Calculated properties

A surface Mo atom (bonded to 10 Mo, and to N of the adsorbate; 0.1 Å above the adsorbate-free surface's top heavy atom; one of 2 alike) beside intact adsorbed 1,2,4-triazole on bare Mo(110) (coverage 0.89 per nm²) was studied in r²SCAN on r²SCAN+rVV10 geometries, where its atoms-in-molecules (AIM) charge on Mo in the ground state equals 0.29 e and its Q_Bader of Mo (final state, incl. core-hole charge) equals -0.15 e.